DFT-LDA gives hexagonal ZnSe a magnetization M of 0.00 μB per atom.
GGA-PBEsol predicts that TiP-type HfP has a ρph(300 K) along the most conductive axis of 21.04 micro-ohm cm, a maximum-to-minimum directional resistivity ratio of 1.57, a phonon-limited electrical resistivity at 77 K from the Ziman formula of 3.55 micro-ohm cm, a phonon-limited temperature coefficient of resistivity α (300 K) of 0.38 % per K, a Drude transport lifetime τtr at T = 300 K of 19.6 fs and a PBEsol plasma energy of 3.23 eV.
DD-r2SCANH with spin-orbit coupling gives orthorhombic Sr2ZrO4 (space group Pbca, no. 61) a DD-r²SCANH Eg(min. direct) − Eg(fundamental) of 0.06 eV.
G₀W₀@r2SCAN gives CdInGaTe4 (space group I-4) a minimum over k of Ec(k) − Ev(k) in r2SCAN-based G0W0 of 2.03 eV and an energy of the minimum direct gap above Eg in r²SCAN-based G₀W₀ of 0.00 eV.